| compound | method | remark | intrinsic activation energy of the surface step, from the adsorbed reactant [eV] |
|---|---|---|---|
| the reaction SiCl3CH3* → CH3* + SiCl3* on Ni(111) | RPBE//rev-vdW-DF2 | the path may rise further; only an estimate, as no saddle converged; further bonds break past the saddle; the reactant is unbound in this method, so this means little | 0.78 |